First-principles data

Ruddlesden-Popper-type Sr2ZrO4, zero-stress P42/ncm geometry, axes as in the high-symmetry RP parent cell, a ≤ b
functional: PBEsol
remark: the same calculation in PBEsol on the r2SCAN+rVV10 structure missed its lab check
optical permittivity along a: 4.22
optical permittivity along b: 4.22
optical permittivity along c: 4.17

anatase TiO2 with 2 Sc for Ti and 1 Mo for Ti in 8 formula units, lowest arrangement found, stress-free, space group Cm, the ideal anatase cell's axes a ≤ b
functional: LDA
remark: the same calculation in PBEsol on the r2SCAN+rVV10 structure missed its lab check
optical permittivity along a: 6.32
optical permittivity along b: 6.17
optical permittivity along c: 5.80